First-principles data

rhombohedral Cr4LaSe8 (space group R-3m), non-spin-polarized by LAK => DOS within ~0.4 eV of E_F 1.328 states/eV per atom
MnPtTe (space group R3m), -0.5% uniaxial strain along [1-100] by r2SCAN => DOS within ~0.4 eV of E_F 0.176 states/eV per atom, maximum atom-resolved spin moment 4.292 Bohr magnetons
rhombohedral C8MoSi6Ti (space group R3m), 20 GPa by OFR2 => DOS within ~0.4 eV of E_F 0.138 states/eV per atom
orthorhombic Al3NiRu (space group Cmcm) by vdW-DF => DOS within ~0.4 eV of E_F 0.492 states/eV per atom
Ti4Mn2Rh4Au2Al3Ga (space group Fmm2), +3% uniaxial strain along [010], other dimensions held by HSEsol => DOS within ~0.4 eV of E_F 0.266 states/eV per atom
CaScMn2Ge2 (space group P-3m1), spins up-up-down by WC => DOS within ~0.4 eV of E_F 0.838 states/eV per atom, near-E_F spin polarization -18.72 %, maximum atom-resolved spin moment 3.001 Bohr magnetons, ΔE vs. the calculation with initially parallel spins 29.54 meV per Mn atom
Ta3GaC2 (space group P63/mmc) by PBEsol => DOS within ~0.4 eV of E_F 0.222 states/eV per atom
orthorhombic InPd2Pt3 (space group Fddd), 10 GPa by v2-sregTM => DOS within ~0.4 eV of E_F 0.791 states/eV per atom
orthorhombic Nb3S8Ta (space group Imm2), 3 GPa by SCAN+rVV10 => DOS within ~0.4 eV of E_F 0.645 states/eV per atom
rhombohedral La2Ni9Sc (space group R-3m) by r2SCAN => DOS within ~0.4 eV of E_F 0.934 states/eV per atom
orthorhombic Co2CuNbTi (space group Ama2) by r²SCAN+rVV10 => DOS within ~0.4 eV of E_F 0.770 states/eV per atom
tetragonal Ga4HgInSe8 (space group P-42m), (001) biaxial strain, ε = +1% by HSE06 => DOS within ~0.4 eV of E_F 0.221 states/eV per atom
orthorhombic La3Mg4Sr (space group Cmmm) by PBEsol => DOS within ~0.4 eV of E_F 1.018 states/eV per atom, ΔE vs. P4/mmm order -8.250 meV atom⁻¹
Ni2Cu4In7Sn (space group Pm) by AM05 => DOS within ~0.4 eV of E_F 0.436 states/eV per atom
tetragonal C6Ta2TiW3 (space group P4mm) by rSCAN => DOS within ~0.4 eV of E_F 0.383 states/eV per atom
tetragonal Al12CoPt3 (space group P4/mmm), (001) biaxial strain, ε = -1.5% by MS1 => DOS within ~0.4 eV of E_F 0.395 states/eV per atom, mean in-plane stress (negative in compression) -4.404 GPa
hexagonal Al3CuIrNiY3 (space group P-62m) by SOGGA => DOS within ~0.4 eV of E_F 0.782 states/eV per atom
monoclinic As4HfPd4Zr2 (space group Pm), +0.75% strain applied along the [001] axis by r2SCAN (remark: doubtful: the average over energy may be far from the value at the Fermi level itself, and can even change the other way) => DOS within ~0.4 eV of E_F 0.204 states/eV per atom
trigonal Ni2Pt7 (space group P-31m), ferromagnetic (0001) planes stacked antiferromagnetically by PBEsol => DOS within ~0.4 eV of E_F 1.543 states/eV per atom, maximum atom-resolved spin moment 0.723 Bohr magnetons, energy with respect to the ferromagnetically initialized state 24.17 meV per Ni atom
monoclinic B8Co3Fe5 (space group Cm) by r2SCAN (remark: doubtful: the average over energy may be far from the value at the Fermi level itself, and can even change the other way) => DOS within ~0.4 eV of E_F 0.498 states/eV per atom
hexagonal MoNbSeTe3 (space group P-6m2), -1.5% strain applied along the [1-100] axis by vdW-DF-cx => DOS within ~0.4 eV of E_F 0.555 states/eV per atom
triclinic CoNi2Sb8 (space group P-1) by LDA => DOS within ~0.4 eV of E_F 0.483 states/eV per atom
orthorhombic CoSe5Ta (space group Cmcm), under uniaxial strain of +2.25% in the [100] direction, other dimensions fixed by r²SCAN+rVV10 => DOS within ~0.4 eV of E_F 0.611 states/eV per atom, strain-induced change in total energy 4.241 meV atom⁻¹, uniaxial stress (+ tensile, − compressive) 2.837 GPa
orthorhombic Ge3Pt2Sc2 (space group Cmcm) by BLYP => DOS within ~0.4 eV of E_F 0.420 states/eV per atom